1. Rh2CdZn3 (Cmmm): r2SCAN (remark: without LO-TO splitting) highest zone-center phonon frequency 218 cm-1
2. BaAuO2 (C2/m, no. 12): r2SCAN (remark: without LO-TO splitting) highest zone-center phonon frequency 593 cm-1